formula	space group	method	result
crawfordite (Na<sub>3</sub>Sr(CO<sub>3</sub>)(PO<sub>4</sub>))	-	r²SCAN	stiffness matrix element C<sub>46</sub> -2.9 GPa
orthorhombic BaCu<sub>2</sub>HfS<sub>4</sub>	I222, orthorhombic	r²SCAN	stiffness matrix element C<sub>44</sub> 4.2 GPa; stiffness matrix element C<sub>55</sub> 8.1 GPa; stiffness matrix element C<sub>66</sub> 23.8 GPa
Ag2MgGeO4	I-4	r²SCAN	stiffness matrix element C<sub>11</sub> 124 GPa; stiffness matrix element C<sub>12</sub> 112 GPa; stiffness matrix element C<sub>13</sub> 93.1 GPa; stiffness matrix element C<sub>33</sub> 109 GPa; stiffness matrix element C<sub>44</sub> 7.4 GPa; stiffness matrix element C<sub>66</sub> 33.1 GPa
cubic LiGaRh<sub>4</sub>O<sub>8</sub>	F-43m, cubic	r²SCAN	stiffness matrix element C<sub>11</sub> 256 GPa; stiffness matrix element C<sub>12</sub> 134 GPa; stiffness matrix element C<sub>44</sub> 64.2 GPa
hexagonal CdS	P6<sub>3</sub>mc, hexagonal	r2SCAN+rVV10 and r2SCAN	stiffness matrix element C<sub>11</sub> 86.1 GPa; stiffness matrix element C<sub>12</sub> 56.1 GPa; stiffness matrix element C<sub>13</sub> 47.3 GPa; stiffness matrix element C<sub>33</sub> 95.4 GPa; stiffness matrix element C<sub>44</sub> 13.8 GPa
monoclinic IrSiS	P2<sub>1</sub>, monoclinic	r²SCAN	stiffness matrix element C<sub>46</sub> -23.1 GPa
monoclinic CaY<sub>4</sub>S<sub>7</sub>	Cm, monoclinic	r²SCAN	stiffness matrix element C<sub>46</sub> -3.4 GPa
orthorhombic Cu<sub>3</sub>GeO<sub>4</sub>	Pmn2<sub>1</sub>, orthorhombic	PBEsol+U	stiffness matrix element C<sub>11</sub> 234 GPa; stiffness matrix element C<sub>12</sub> 91.3 GPa; stiffness matrix element C<sub>13</sub> 71.7 GPa; stiffness matrix element C<sub>22</sub> 164 GPa; stiffness matrix element C<sub>23</sub> 78.8 GPa; stiffness matrix element C<sub>33</sub> 152 GPa